{"formula": "HfSiO₄", "sg": "Imm2", "xc": "r2SCAN meta-GGA", "D_calc [g/cc]": 3.204, "average nearest-neighbor distance ⟨dNN⟩ [Å]": 1.694, "lattice parameter a [Å]": 5.824, "lattice constant b [Å]": 9.922, "c-axis length [Å]": 9.706, "average of the 4 shortest interatomic distances from the Hf site [Å]": 1.928, "observed": "HfSiO4 (zircon type (hafnon), I41/amd): density = 6.97 g/cm³ (synthetic)"}
{"formula": "AlGaIn₂N₄", "sg": "Ama2", "xc": "DFT (PBE)", "D_calc [g/cc]": 5.888, "average nearest-neighbor distance ⟨dNN⟩ [Å]": 1.974, "lattice parameter a [Å]": 6.752, "lattice constant b [Å]": 6.767, "c-axis length [Å]": 9.439}
{"formula": "TaSi", "sg": "Cmmm", "xc": "DFT (PBEsol)", "D_calc [g/cc]": 11.24, "average nearest-neighbor distance ⟨dNN⟩ [Å]": 2.581, "lattice parameter a [Å]": 3.540, "lattice constant b [Å]": 4.643, "c-axis length [Å]": 3.758, "average of the 12 shortest interatomic distances from the Ta site [Å]": 2.829}
{"formula": "face-centered cubic Nb", "xc": "DFT (PBE)", "D_calc [g/cc]": 8.241, "average nearest-neighbor distance ⟨dNN⟩ [Å]": 2.980, "lattice parameter a [Å]": 4.215, "d_min(Nb–any atom) [Å]": 2.980, "observed": "Nb (cubic, Im-3m): density = 8.57 g/cm³ (298 K)"}